reaction SiH2I2* → SiH2I* + I* on Si-terminated PtSi(011) (axes b < a < c) precovered with 3.8 CH3 per nm², lateral cell area: 1.58 nm²
functional: rev-vdW-DF2
length of the breaking Si-I bond in the transition state: 2.67 angstrom
magnitude of the imaginary vibrational wavenumber at the saddle point, slab kept rigid: 101 cm⁻¹
total net Bader charge of the adsorbed species in the TS geometry: -0.04 e
ΔE_ZPE‡ for the forward reaction: -0.05 eV

decomposition of SiIOC(CH3)(CHC(CH3)(O))* into SiOC(CH3)(CHC(CH3)(O))* and I* on the Ni/Si termination of NiSi(010) (b < a < c axis convention)
functional: rev-vdW-DF2
remark: the saddle has no imaginary mode on a rigid slab
length of the breaking Si-I bond in the transition state: 3.33 angstrom
total net Bader charge of the adsorbed species in the TS geometry: -1.44 e
ΔE_ZPE‡ for the forward reaction: -0.02 eV